First-principles data

SOGGA gives Ag incorporated on the Au sublattice in AuNi$_4$La$_2$Sb$_3$ [P$\bar{4}$m2, No. 115] (on 1 of 4 sublattice sites) a DOS within ~0.4 eV of E$_F$ of 0.577 states/eV per atom.
HSE03 predicts that Sc$_3$AsTe [P2$_1$/m, No. 11] has a DOS within ~0.4 eV of E$_F$ of 0.612 states/eV per atom.
GFN1-xTB (tight binding) predicts that the neutral Se self-interstitial in PtSSe [P3m1, No. 156] (36-atom supercell) has a DOS within ~0.4 eV of E$_F$ of 0.248 states/eV per atom.
HSE06+D3(BJ) predicts that P incorporated on the S sublattice in 2H-NbS$_2$ (x_P = 25%) has a DOS within ~0.4 eV of E$_F$ of 0.367 states/eV per atom.
PBEsol gives neutral antisite Zn on the Mg sublattice in Zn$_6$TiMg [P4/mmm, No. 123] (32-atom supercell) a DOS within ~0.4 eV of E$_F$ of 0.538 states/eV per atom.
LDA predicts that N incorporated on the As sublattice in NiAs-type AlAs (on 1 of 24 sublattice sites) has a DOS within ~0.4 eV of E$_F$ of 0.239 states/eV per atom.
r²SCAN+rVV10 gives D019 SnTi$_3$ [P6$_3$/mmc, No. 194] a DOS within ~0.4 eV of E$_F$ of 1.091 states/eV per atom.
MVS gives IrAl3 [P63/mmc] a DOS within ~0.4 eV of E$_F$ of 0.159 states/eV per atom.